At the r²SCAN-D4//ωB97X-D3(BJ) level, cleavage of the MoI–I bond in gas-phase MoI2 (remark: not checked against measurements) shows a D_0 of 2.62 eV.